Computed values

Q: What does r²SCAN give for an extra Sn atom in silicon-rich hydrogenated amorphous silicon nitride (SiN:H) with 13% H (charge 0, mean over cells' lowest sites) (remark: this method missed its lab check; the glass is a bond-switching model)?
A: The d<sub>min</sub>(Sn–X), X = any neighbouring atom is 2.13 Å.